Compound	Symmetry	Theory	Average distance from the O site to its 2 nearest neighbors [angstrom]
BiMnO₃	C2/m	rev-vdW-DF2	1.916